Computed values

compound & case & theory & remark & O 1s core-level binding energy shift relative to the O average in the defect-free film [eV] \\
\hline
amorphous In-Ga-Zn-O (In:Ga:Zn = 3:1:2) & O atom (neighbours Ga at 1.84 Å (which has 4 O), Ga at 2.05 Å (5 O), Zn at 2.07 Å (5 O), In at 2.30 Å (4 O); 2.94 Å from the defect) at interstitial H (charge -1; as H on metal; nearest metals In at 1.7 Å, Ga at 2.9 Å, In at 3.0 Å, In at 3.4 Å and In at 3.4 Å) & HSE06 ΔSCF on r2SCAN geometries & not checked against measurements; a learned potential made the glass; usually not the lowest form at this charge; without the cell's charged background, about 0.2 eV higher per unit of positive charge & 0.14 \\